Calculated properties

* LaSbAs2O8 (I-4): PBEsol0 mean atomic volume 12.3 Å^3/atom
* Zr6AgIn (Pm-3): GGA-PBEsol density of electronic states g(E) within roughly 0.2 eV on either side of the Fermi level 0.905 states/eV per atom, Hill shear modulus 55.51 GPa, VRH Young's modulus 142.6 GPa, elastic constant C11 212.7 GPa, elastic constant C12 58.59 GPa, elastic constant C44 44.46 GPa
* ZnAl2SnO6 (P-3m1): rVV10 calculated electronic band gap 0.00 eV
* PbGeSi6 (R3m): PET-MAD-S 1.6 (machine-learned potential) elastic constant C44 37.44 GPa, Poisson's ratio (Voigt–Reuss–Hill average) 0.263, longitudinal acoustic velocity (polycrystalline average) 5.566 km s⁻¹, transverse sound velocity vt of the polycrystalline aggregate 3.158 km s⁻¹, elastic Debye temperature θD 369.6 K
* La2FeZnO6 (R-3), 15 GPa: r2SCAN-L maximum local spin moment 1.662 μB
* AgCdAsO4 (I-4): HSE (remark: doubtful: two programs disagree under PBEsol) c-axis lattice parameter 9.653 Å
* Pb3ZnSTe3 (R3m), in the unit cell of Pb3CdSTe3: HSE (remark: doubtful: the cells may differ in a second way, such as a distortion that only some of them made, so their differences needn't come from the stated change) calculated direct band gap 1.065 eV
* MgHgS2 (P-4m2), 2 GPa: GW (G0W0 from PBE) calculated direct band gap 2.143 eV